Computed values

| Crystal | Symmetry | Theory | Magnetic moment per atom [Bohr magnetons per atom] |
|---|---|---|---|
| C4H14N2O10Te2V2 | #2 | r2SCAN+U+rVV10 | 0.00 |
| GdKTe2O8 | #63 | r²SCAN | 0.58 |